## TaCo3 (space group P63/mmc)
PBEsol+DMFT results
largest persistent d-electron local moment in the paramagnet: 0.218 μB
largest unscreened (instantaneous) d-shell local moment: 1.444 μB
quasiparticle mass enhancement 1/Z: 1.486